TiN(111), with a full layer of O in the places of the next N, and H on one O in three versus amorphous SiO2 with 4.1 OH per nm², initial uptake of WCl5 with no inhibitor, precursor at 10 Pa by transition-state theory on rev-vdW-DF2//r2SCAN+rVV10 (no better than guessing on published processes) (remark: this method missed its lab check on sticking probabilities; first steps on ideal surfaces, not a film's selectivity; one patch of a glass that a learned potential made; the slab has a lower form; this approach missed its lab check on selectivity; uptake on oxidised TiN may be too low) -> log10(rate on oxidised TiN / rate on SiO2) at 250 °C -2.5, log10(rate on oxidised TiN / rate on SiO2) at 400 °C -2.1, log10(rate on oxidised TiN / rate on SiO2) at 550 °C -1.9